r2SCAN meta-GGA gives In6PAs5 (space group No. 6) a unit-cell parameter a of 7.437 angstrom, a cell length b of 4.298 angstrom, a lattice parameter c of 10.52 angstrom, a crystallographic density D_x of 5.405 g/cm³, an average nearest-neighbor distance of 2.616 angstrom and a conventional-cell β of 90.05 °.